DFT results

r2SCAN gives NiLi₇ (Fm-3m) a calculated E_gap of 0.0 eV.
r²SCAN+SOC gives BaAu₂ (P6/mmm) a calculated E_gap of 0.0 eV.
HISS predicts that Sr₃VPO₈ (R3m) has a calculated E_gap of 6.5 eV.
HSE06 gives Ti₂Nb₄C₃ (P-3m1) a calculated E_gap of 0.0 eV.
r2SCAN predicts that Y₂PtAg (Fm-3m) has a calculated E_gap of 0.0 eV.
optB88-vdW gives Sn₄P₇N (R3) a calculated E_gap of 0.0 eV.
PBEsol predicts that Zn₂LaPtGa (I4mm) has a calculated E_gap of 0.0 eV.
LDA gives ScAlN₂ (R-3m) (at 12 GPa) a calculated E_gap of 0.5 eV.
HSE06 gives W₅Mo₄ (I4/mmm) ((100) biaxial strain, ε_∥ = -3%, ε_⊥ = 0) a calculated E_gap of 0.0 eV.
HSE12s+SOC predicts that B19 TiPt (Pmma) (+4.5% uniaxial strain along [001]) has a calculated E_gap of 0.0 eV.
HSE06 gives MgGaPd₂ (Fm-3m) a calculated E_gap of 0.0 eV.
PBEsol gives Ti₂GeSi₂ (Immm) (fixed Ti₂PtSi₂ cell) a calculated E_gap of 0.0 eV.
HISS predicts that Tl2Ga2S3Te (P3m1) (at 1 GPa) has a calculated E_gap of 0.9 eV.
HSE06 predicts that CuCo2Ni2 (C2/m) (remark: doubtful: the cell isn't fully relaxed) has a calculated E_gap of 0.0 eV.
PBEsol predicts that ZrAl2Mn3 (P4/mmm) (remark: doubtful: it relaxed to a cell whose proportions differ from the given one's by over 8%) has a calculated E_gap of 0.0 eV.
HSE06 gives Al₂BAs₃ (P3m1) (at 1.5 GPa) a calculated E_gap of 1.3 eV.
r²SCAN+rVV10 gives SrIn₂I₄ (C2/m) (biaxial ε_∥ = -2.4%, (010) plane) a calculated E_gap of 2.3 eV.
HSE06 predicts that Sn₂Pb₃Se₂Te₃ (R3m) has a calculated E_gap of 0.6 eV.
HSE06 predicts that Sc₃YAl₈ (P3m1) has a calculated E_gap of 0.0 eV.
HSE06 gives NbNi₄Ga (C2/m) (biaxial ε_∥ = +1%, (010) plane) (remark: doubtful: it relaxed to a cell whose proportions differ from the given one's by over 8%) a calculated E_gap of 0.0 eV.
HSE06 predicts that CoSi (cobalt monosilicide) (Immm) has a calculated E_gap of 0.0 eV.
GW (G0W0@HSE06) gives CsRbLi₂Te₂ (P4mm) a calculated E_gap of 3.9 eV.
HSE06 predicts that Rb₂CuAgZn₂Se₄ (C2/m) has a calculated E_gap of 2.6 eV.
vdW-DF-cx predicts that YZrC₂ (P4/mmm) has a calculated E_gap of 0.0 eV.